[hybrid DFT (HSE06)] Ga3Ir2Sc3 in P31m, trigonal, neutral Ir-on-Sc antisite, 24-atom simulation cell, with respect to the elemental phases (remark: doubtful: it includes the strain energy of another functional's geometry): ΔE_f = 1.0 eV